{"compound": "N on O's site near the interface of amorphous HfO2 on amorphous In2O3", "system": "0.6 Å into the amorphous In2O3 from interface 1", "method": "TASK", "remark": "one site in one model; a metastable level in HSE06; the glass itself may hold the carrier; the same calculation in HSE06 missed its lab check", "transition level above valence band of amorphous In2O3 (0/-1) [eV]": 1.74}